Computed values

bismuth chromite (R3c, No. 161) by DFT (r2SCAN) → net moment 0.00 μB/atom; vs experimental value: BiCrO3 (C2/c): saturation moment per atom = 0.01 μB (in a saturating field, approximate weak net moment of antiferromagnet, below 120 K)
IrPSe (R3, No. 146) by DFT (r2SCAN) → net moment 0.00 μB/atom
KMoBr4 (P2/c, No. 13) by r2SCAN+rVV10 → net moment 0.00 μB/atom
Rh5Sn3 (P6_3/mcm, No. 193) by DFT (r2SCAN) → net moment 0.00 μB/atom
Pt2Al3 (P-3m1, No. 164) by DFT (r2SCAN) → net moment 0.00 μB/atom
FrCsTe (P-62m) by r2SCAN+rVV10 → net moment 0.00 μB/atom
RbKO (P-62m, No. 189) by r2SCAN+rVV10 → net moment 0.00 μB/atom
kononovite (NaMg(SO4)F) by DFT (r2SCAN) → net moment 0.00 μB/atom
Pd2InBi2 (I4/mmm, No. 139) by DFT (r2SCAN) → net moment 0.00 μB/atom
calcium digermanide (P-3m1, No. 164) by DFT (r2SCAN) → net moment 0.00 μB/atom
Ni2SiSe (P-6m2, No. 187) by DFT-PBE → net moment 0.00 μB/atom
Sr2MgP2 (Pnma) by r2SCAN+rVV10 → net moment 0.00 μB/atom
EuB2O3F2 (P321, No. 150) by r2SCAN+rVV10 → net moment 0.88 μB/atom
MgMnO3 ilmenite by hybrid DFT (HSE06) → net moment 0.00 μB/atom
Rb2MnCl5 (P4/mmm, No. 123) by r2SCANh → net moment 0.00 μB/atom
CsOH·6H2O (Pmm2, No. 25) by r2SCAN+rVV10 → net moment 0.00 μB/atom
Ti4FeGeSb2 (I4/mcm, No. 140) by DFT (r2SCAN) → net moment 0.00 μB/atom
ThFe3Al2 (Cmmm, No. 65) by DFT (r2SCAN) → net moment 1.20 μB/atom
CeNF (P4/nmm, No. 129) by DFT (r2SCAN) → net moment 0.00 μB/atom
barium calcium tungstate (R-3, No. 148) by DFT (r2SCAN) → net moment 0.00 μB/atom
Be7P2N8 (F-43m, No. 216) by DFT-PBE → net moment 0.00 μB/atom
zirconium monohydride (Fd-3m, No. 227) by DFT (r2SCAN) → net moment 0.00 μB/atom
Li4GeO4 (Cmcm) by DFT-PBEsol → net moment 0.00 μB/atom
NbMoF6 (P4/mmm, No. 123) by r2SCAN+U (remark: the magnetic order is undecided) → net moment 0.00 μB/atom